Computed values

When BaPdO3 [P6322] is calculated with r2SCAN+D3(BJ) (remark: doubtful), the mean electron effective mass is 1.99 m_e.